Task: estimate the r2SCAN+rVV10 result for trimethylgallium adsorbed on a full inhibitor layer of (dimethylamino)trimethylsilane (bound by SiMe3(NMe2) + H* → SiC3H9* + C2H7N; 2.5 per nm²), less one molecule per cell, on amorphous HfO2 with 6.7 OH per nm² (1.19 nm² cell) (remark: one patch of a glass that a learned potential made).
Answer: shortest gallium–oxygen distance, from the molecule to the surface 2.12 angstrom, Ga height of the precursor above the pristine layer's top heavy atom -3.0 angstrom and Q_Bader(adsorbate) -0.06 e